| Formula | Functional | Mean Bader charge (K) [e] | Mean Bader charge (Te) [e] |
|---|---|---|---|
| alpha-potassium ditelluride | r²SCAN+rVV10 | 0.80 | -0.80 |